Simulation summary

[rVV10] AsSeBr in P2_1/m, No. 11: mean atomic volume = 27.3 A^3/atom
[GGA-PBEsol] CsK2BiF6 in R3: mean atomic volume = 21.2 A^3/atom
[GAM] CsBe4P3 in P4/mmm, +2% uniaxial strain along [100]: mean atomic volume = 17.2 A^3/atom
[GGA-PBEsol] AlBN2 in P3m1, +0.5% biaxial strain in the (0001) plane: mean atomic volume = 8.3 A^3/atom